Simulation summary

Formula	Space group	System	Theory	Computed lowest direct bandgap [eV]
NiN4H6O4	C2/m	at 4 GPa	GAM	1.509
rhombohedral CdZn3SnO6	R3m, #160	-	HSE	1.309